Computed values

amorphous InGaZnO₄ generated with a cooling rate of 3 K/ps, Ga atom (neighbours O at 1.84, 1.89 and 1.89 Å; nearest metal Zn at 2.95 Å; 1.84 Å from the defect) with the most spin in its sphere at an O vacancy (charge +1; the missing O was bonded to 1 Ga and 2 Zn; nearest metals Ga at 1.8 Å, Zn at 2.1 Å, Zn at 2.1 Å, Zn at 3.2 Å and Zn at 3.5 Å) by r²SCAN (remark: not checked against measurements; a learned potential made the glass; this method's Ga and In couplings were 30 to 70% too small in two measured radicals; the isotropic part lacks core polarization; this form is never the stable one in HSE06) -> isotropic hyperfine parameter for ⁶⁹Ga 2212 MHz, principal value of A(⁶⁹Ga) with the smallest magnitude 2139 MHz, principal ⁶⁹Ga HFCC (middle in magnitude) 2139 MHz, ⁶⁹Ga HFC tensor principal value of greatest magnitude 2360 MHz
Cu self-diffusion along the Σ17 (410)[001] symmetric tilt grain boundary in fcc Cu by RPBE (remark: the same calculation in r2SCAN missed its lab check) -> E_m(V_Cu) along [001] 0.32 eV, E_m(V_Cu) along [1-40] 0.57 eV, Cu SIA migration energy along [001] 0.13 eV
carbon (Fd-3m, No. 227), point defect N_C, charge 0, spin 1/2, about C3v symmetry, nucleus: C with 4 C at 1.53 to 1.54 Å, 3.73 Å from the atom with the most spin, mean of 3 alike by r2SCAN on HSE06 geometries (remark: in a test radical the isotropic part was over 25% off the all-electron value) -> A_iso(¹³C) 13.2 MHz, anisotropic ¹³C HFC A_aniso (A∥ = A_iso + 2A_aniso) 1.18 MHz
non-crystalline SiO₂ with 4.1 surface OH groups per square nanometer, reaction [C2H3O2]* + HfCl4 → Cl* + [C2H3O2]HfCl3 at a full inhibitor layer of acetic acid (bound by AcOH + OH* → C2H3O2* + H2O; 3.4 per nm²), 1.45 nm² of surface per supercell by ωB97M-V//r2SCAN+rVV10 (remark: not checked against measurements; an unconfirmed saddle; one patch of a glass that a learned potential made; the slab has a lower form) -> transition-state energy relative to the separated reactants -0.28 eV, surface reaction barrier starting from the adsorbed state 1.16 eV
one excess Ir atom in methyl-terminated silicate glass (SiCOH) having 2 methyl groups per 3 Si atoms, charge q = +1, E_F − E_VBM = E_g/2, mean of the per-cell minimum-energy sites by r2SCAN+rVV10 on r2SCAN geometries (remark: not checked against measurements; the glass is a bond-switching model) -> dissolution energy relative to bulk Ir 4.38 eV, formation energy with μ_Ir set to the energy of an isolated Ir atom -3.19 eV
cluster of 5 Cu atoms on Si(100)-(2×1) whose dimers each bear one NH₂ group and one H atom, with the NH₂ groups confined to one side of the row, most stable configuration found, no reaction with the surface by r2SCAN+rVV10 (remark: this method missed its lab check; an atom lies within the surface; may include a change of the surface itself; includes the cost of raising sunken adatoms to the surface; rests on an intact structure that is metastable against reacting with the surface) -> energy gain per atom on clustering of isolated adatoms (positive if clustering is favourable) 0.70 eV, detachment energy of one atom to an isolated adatom 1.04 eV
Si₂₈B₆P₄O₇₅ glass (a borophosphosilicate with Si, B and P in the atomic proportions 14:3:2), one CH4 molecule, one amorphous cell, at the diffusion path's bottleneck, nearest atom 2.88 Å from its center in the gas-free matrix, minimum penetrant–matrix distance H–O 2.45 Å by PBE0-D3(BJ) on r2SCAN+rVV10 geometries (remark: not checked against measurements; the glass is a bond-switching model; bonds of the glass change; the gas only turns or shifts at the saddle; counted from a lower form of the glass) -> permeation energy barrier ΔE_perm (top of the easiest pathway through the glass, with the free gas as zero) 1.04 eV, activation energy for diffusion, from the most stable site to the top of the easiest path through the glass 1.31 eV
clean (0001)-oriented α-Al₂O₃ surface, surface O atom (bonded to 3 Al, and to Al of the adsorbate; 0.2 Å below the adsorbate-free surface's top heavy atom; one of 3 alike) beside reacted AlMe2(OiPr) (split into C4H10AlO (on Al and O) and CH3 (on Al)), surface coverage 0.73 nm⁻² by HSE06 ΔSCF on r2SCAN+rVV10 geometries (remark: its lab check passed, but had no case like this; other products may be lower) -> O 1s binding energy (referenced to the vacuum level of the adsorbate-free surface, calibrated to one measured line) 536.22 eV, O 1s binding energy shift relative to the substrate peak 0.98 eV
an isolated pair of neutral H and Pb atoms, lowest electronic state found, relative to the separate atoms by scalar-relativistic r2SCAN (remark: not checked against measurements; lacks spin-orbit coupling, which matters here) -> pair interaction energy at an interatomic distance of 0.45 Å 199.4 eV, pair interaction energy at an interatomic distance of 0.5 Å 146.9 eV, pair interaction energy at an interatomic distance of 0.6 Å 83.49 eV, pair interaction energy at an interatomic distance of 0.7 Å 49.76 eV, pair interaction energy at an interatomic distance of 0.8 Å 30.53 eV, pair interaction energy at an interatomic distance of 0.9 Å 18.83 eV
vapor-phase oxidative addition (OA) step Rh(CH₂CHCH₂)(CO)₂ + SiH₂Cl₂ → Rh(CH₂CHCH₂)(SiH₂Cl)Cl(CO)₂ by r2SCAN-D4//ωB97X-D3(BJ) (remark: the same calculation in ωB97M-V missed its lab check on activation energies) -> activation enthalpy ΔH‡ at 298 K for the singlet pathway from isolated reactants 58.1 kJ/mol
H₃PO₄ + GeF(OH)₂(OSiH₃) → P(O)(OH)₂(OGeF(OH)₂) + SiH₃(OH) in water, solutes in molecular (undissociated) form, 1 M in pure water, implicit solvation only by ωB97M-V/C-PCM//B3LYP-D4 (remark: checked against only a few measurements) -> Gibbs free energy of reaction at 25 °C 8.3 kJ/mol
elementary step Al(CH₃CH(CH₂)CH₃)3Cl* + RuCl(CO)₃* → Al(CH₃CH(CH₂)CH₃)2Cl* + Ru(CH₃CH(CH₂)CH₃)Cl(CO)₃* on the Al termination of RuAl(100) by optB88-vdW//rev-vdW-DF2 (remark: this method puts whole depositions too far uphill) -> Δ_rE for separately adsorbed species 0.34 eV
In₂O₃ with an amorphous structure, In atom (neighbours O at 2.05, 2.13, 2.16, 2.17 and 2.37 Å; H at 1.93 Å; nearest metal In at 3.03 Å; 1.93 Å from the defect) at interstitial H (charge -1; as H on metal; nearest metals In at 1.9 Å, In at 2.0 Å, In at 2.9 Å, In at 3.0 Å and In at 3.2 Å) by LAK ΔSCF on r2SCAN geometries (remark: not checked against measurements; a learned potential made the glass; usually not the lowest form at this charge; without the cell's charged background, about 0.2 eV higher per unit of positive charge) -> E_B(In 3d) − ⟨E_B(In 3d, defect-free film)⟩ -0.57 eV
(2×1)-reconstructed Si₀.₅Ge₀.₅(100) surface with each dimer atom capped by a single H, band of the Ge-H stretch of GeH bonded to three Si (mixed with the Ge-H stretch of GeH bonded to Ge and two Si; one mode per cell), computational cell 1.2 nm² in area by PBEsol (remark: one random arrangement of the alloy) -> wave number (harmonic) 2010 1/cm
osmium (P6₃/mmc, No. 194), He interstitial at the (0001) I2 stacking fault by RPBE on r2SCAN geometries (remark: not checked against measurements) -> minimum segregation energy over the fault sites (E_seg < 0 when bound) -0.543 eV
loss of H⁻ on electron attachment to an isolated CF₃CF=CH₂ molecule to leave neutral CF₃CFCH, parent molecule: 2,3,3,3-tetrafluoropropene by PBE0-D3(BJ)//ωB97X-D3(BJ) (remark: not checked against measurements) -> minimum energy thermochemically required for the reaction at 0 K 4.21 eV
the gas-phase dissociation WO2Me2 → W(O)Me2 + O by r2SCAN-D4//ωB97X-D3(BJ) (remark: not checked against measurements; a ground state's spin is unsure) -> D_0 7.93 eV
third intermediate in the aqueous cleavage of the Si-N bond of SiF3-N(SiH3)2 (a cluster model of silicon nitride) by water (helped by H2PO4⁻), 3 further explicit waters, etchant at 1 mol/L, associative path; at this point: adduct by ωB97M-V/SMD//B3LYP-D4 -> Wiberg bond order between the central Si and the leaving N 0.70, intrinsic atomic orbital partial charge on the central silicon atom 1.94 e, IAO partial charge of the leaving nitrogen atom -1.33 e, Wiberg bond order of the new Si–O bond 0.71
adsorbed HI + adsorbed O → adsorbed OH + adsorbed I over Mo(110) by r2SCAN+rVV10//rev-vdW-DF2 (remark: the same calculation in rev-vdW-DF2 missed its lab check) -> transition-state energy relative to the separately adsorbed reactants 0.10 eV
gas-phase reaction HfCpCl3 + cyclo[CH2SiH2CH2SiH2] → Hf(CH2SiH2CH2SiH2(cyclo[CHCHCHCHCH]))Cl3, second reactant: a molecular model of a carbosilane ring of two Si; surface modeled: a low-k organosilicate by transition-state theory with Eckart tunneling on ωB97M-V//ωB97X-D3(BJ) (remark: not checked against measurements; another of the model's groups binds in the highest saddle, which may lie too low) -> decadic logarithm of the fraction of reactive collisions in the infinite-pressure limit at 100 °C -36.9, decadic logarithm of the fraction of reactive collisions in the infinite-pressure limit at 200 °C -30.5, decadic logarithm of the fraction of reactive collisions in the infinite-pressure limit at 300 °C -26.4, decadic logarithm of the fraction of reactive collisions in the infinite-pressure limit at 400 °C -23.4
isolated neutral As–W diatomic system, lowest state found, head-on (180° c.m. scattering), c.m. energies by scalar-relativistic ωB97M-V (remark: not checked against measurements) -> closest-approach distance at 300 eV 0.899 Å, closest-approach distance at 1000 eV 0.669 Å, closest-approach distance at 3000 eV 0.4942 Å
CH₂C* on Si/Ti-terminated Ti₅Si₃(0001) by r2SCAN+rVV10//rev-vdW-DF2 (remark: the same calculation in rev-vdW-DF2 missed its lab check; run without spin, with rev-vdW-DF2's change with spin added; the program warned about an electronic state) -> reaction energy of formation from gaseous CH₄ and gaseous H₂ 1.48 eV
thermal ALD, film: TaSi₂, starting surface: TaSi₂(10-12), Si-terminated, pulse sequence: Ta(CH₃O)₅, SiH₂I₂, doses: 10 Pa for 2 s then 100 Pa for 10 s, with 5 s purges by a mean-field microkinetic model on r2SCAN+rVV10//rev-vdW-DF2 (worse than guessing on published processes) (remark: this model missed its lab check; growth from the precursor alone may be false; the model has no sink for the precursor's carbon, so any that stays limits growth; saturation is unsure, as dense layers rebuild the surface; no growth of TaSi2, with solid SiC favoured; that may be false, as this functional puts deposition too far uphill) -> net per-cycle Si growth at 200 °C 0.00 atoms/nm², net per-cycle Ta growth at 200 °C 0.00 atoms/nm²
amorphous Si3N4 with 4.3 NH2 and 4.3 NH per nm², HfCl4 adsorbed on a full inhibitor layer of acetylacetone (enol) (bound by Hacac + NH2* → C5H7O2* + NH3; 3.4 per nm²), less one molecule per cell,, 1.16 nm² cell by HSE06-D3(BJ)//r2SCAN+rVV10 (remark: not checked against measurements; one patch of a glass that a learned potential made; the slab has a lower form) -> molecular ΔE_ads (negative for binding) -1.53 eV
conversion of the ring substituent CH(CH₃)₂ to CH(CH₂)(CH₃) in adsorbed cyclo[C(CH(CH₃)₂)CHCC(CH₃)(O)CHCH], with release of H* onto Ru(10-15) by r2SCAN+rVV10//rev-vdW-DF2 (remark: the same calculation in rev-vdW-DF2 missed its lab check) -> E_a from the adsorbed reactant 0.36 eV
CHCHCHCHC adsorbed on Ni(111) by rev-vdW-DF2 -> smallest bond length between C of the adsorbate and Ni of the surface 1.81 Å, smallest bond length between H of the adsorbate and Ni of the surface 1.78 Å, longest intra-adsorbate C-C bond length 1.43 Å, longest intra-adsorbate C-H bond length 1.16 Å
an isolated pair of neutral Sn and I atoms, lowest electronic state found, classical scattering by the repulsive part of the potential, by centre-of-mass energy by scalar-relativistic LDA (remark: not checked against measurements) -> momentum-transfer cross section at 100 eV 5.74 Å², momentum-transfer cross section at 300 eV 3.70 Å², momentum-transfer cross section at 1000 eV 2.10 Å², momentum-transfer cross section at 3000 eV 1.13 Å²
gas-phase oxidative addition Pt(CH3)2(cod) + HCl → PtH(CH3)2(cod)Cl, cod: 1,5-cyclooctadiene by ωB97X-D3(BJ) -> Hirshfeld partial charge on the Pt atom of the first reactant 0.36 e, length of the chlorine–hydrogen bond that reacts in the second reactant 1.28 Å, Cl–H Mayer bond order in the second reactant (reacting bond) 0.99, Hirshfeld charge on Cl in the second reactant -0.13 e
single N atom inserted into amorphous WSi₂, mean value for the set of cells by r²SCAN (remark: not checked against measurements; a learned potential made the glass) -> zero-point correction to the solution energy at the most stable site (from N2 gas) 0.03 eV, zero-point correction to the activation energy of permeation (from N2 gas) 0.00 eV, zero-point correction to the activation energy of diffusion -0.04 eV
reaction Ir(cyclo[CCHCHCHCH])(C2H4)2* → Ir(C2H4)2* + cyclo[CCHCHCHCH]* on Si-terminated IrSi(011) (axes b < a < c) by rev-vdW-DF2 -> r(Ir···C) of the scissile bond in the transition structure 3.46 Å, imaginary frequency of the transition state (magnitude, rigid slab) 22 1/cm, transition-state net Bader charge of the adsorbate -1.80 e, ZPE(TS) − ZPE(reactant state) -0.04 eV
amorphous oxide with a metal composition of In:Ga:Zn = 5:1:6, Ga atom (neighbours O at 1.80, 1.85, 1.91 and 1.93 Å; nearest metal In at 3.02 Å; 1.91 Å from the defect) at an O vacancy (charge +1; the missing O was bonded to 1 In, 1 Ga and 2 Zn; nearest metals Ga at 1.9 Å, In at 2.0 Å, Zn at 2.0 Å, Zn at 2.8 Å and Zn at 2.9 Å) by r²SCAN (remark: not checked against measurements; a learned potential made the glass; it may ionize in a larger cell; this method's Ga and In couplings were 30 to 70% too small in two measured radicals; the isotropic part lacks core polarization; this form is never the stable one in HSE06) -> isotropic hyperfine parameter for ⁶⁹Ga 138 MHz, principal value of A(⁶⁹Ga) with the smallest magnitude 123 MHz, principal ⁶⁹Ga HFCC (middle in magnitude) 125 MHz, ⁶⁹Ga HFC tensor principal value of greatest magnitude 166 MHz
bare rutile SnO2(110), ligand transfer O* + Hhfac → O-H* + hfac*, which hands hfac to a top Sn atom (originally bonded to 5 O), 1.29 nm² cell by r2SCAN+rVV10 (remark: not checked against measurements; a lower path may exist; sensitive to the slab's thickness) -> E(TS) − E(adsorbed state) 0.21 eV, transition-state energy relative to the separated reactants -1.54 eV, barrier height for the reverse reaction 1.70 eV, largest cumulative energy rise between any state and a later one on the reaction pathway 0.21 eV